Task: estimate the r2SCAN+rVV10 result for C14H11ClO2 (space group P-1).
Answer: distance to the next valence band 0.01 eV

Q: What does r2SCAN+rVV10 give for Zn3BeTe4 (space group I-42m)?
A: The distance to the next valence band is 0.00 eV.

Q: What does r2SCAN+U give for CuCoPdO4 (space group Imma)?
A: The distance to the next valence band is 0.02 eV.

Task: estimate the r2SCAN+rVV10 result for C6H10Cl6N4Sn (space group P2_1/c).
Answer: distance to the next valence band 0.00 eV

Q: What does r2SCAN+rVV10 give for C10H28N32O8 (space group P-1)?
A: The distance to the next valence band is 0.58 eV.

Q: What does r2SCAN+rVV10 give for CaLiRbBr4 (space group P2_1/m)?
A: The distance to the next valence band is 0.10 eV.

Task: estimate the r2SCAN+U result for CoNaCs2O4 (space group P2_1/m).
Answer: distance to the next valence band 0.00 eV

Task: estimate the r2SCAN+rVV10 result for Mo2SeS3 (space group P-6m2).
Answer: distance to the next valence band 0.01 eV

Task: estimate the r²SCAN result for RaSeO3 (space group P2_1/m).
Answer: distance to the next valence band 0.00 eV

Q: What does r²SCAN give for Ba4PtO6 (space group R-3c)?
A: The distance to the next valence band is 0.15 eV.

Q: What does r²SCAN give for ZnBa2N2 (space group I4/mmm)?
A: The distance to the next valence band is 0.00 eV.

Task: estimate the r²SCAN result for PbHBrF2 (space group P21/m).
Answer: distance to the next valence band 0.00 eV

Q: What does r²SCAN give for NaSbTeO6 (space group P-31c)?
A: The distance to the next valence band is 0.00 eV.

Q: What does r2SCAN+rVV10 give for CePbCs2Se4 (space group P2/m)?
A: The distance to the next valence band is 0.49 eV.

Q: What does r²SCAN give for ZnCaOS (space group Pca2_1)?
A: The distance to the next valence band is 0.04 eV.

Task: estimate the r2SCAN+rVV10 result for C5H4N2O3S2 (space group P-1).
Answer: distance to the next valence band 0.32 eV

Q: What does r²SCAN give for Rb5SbO5 (space group C2)?
A: The distance to the next valence band is 0.31 eV.

Q: What does r2SCAN+rVV10 give for PdNa2Br6 (space group P2_1/c)?
A: The distance to the next valence band is 0.00 eV.

Q: What does r2SCAN+rVV10 give for ZrSc2Tl2Se6 (space group C2/m)?
A: The distance to the next valence band is 0.39 eV.

Q: What does r2SCAN+rVV10 give for PaCsS3 (space group Pm-3m)?
A: The distance to the next valence band is 0.00 eV.

Task: estimate the r2SCAN+rVV10 result for C8H12F6N4O6S2Zn (space group P-1).
Answer: distance to the next valence band 0.08 eV

Q: What does r2SCAN+rVV10 give for Cd2Ba2P3 (space group C2/m)?
A: The distance to the next valence band is 0.48 eV.

Task: estimate the r2SCAN+rVV10 result for LiNaKBr3 (space group P2_1/m).
Answer: distance to the next valence band 0.00 eV

Q: What does r2SCAN+rVV10 give for C28H34N4O2 (space group P-1)?
A: The distance to the next valence band is 0.00 eV.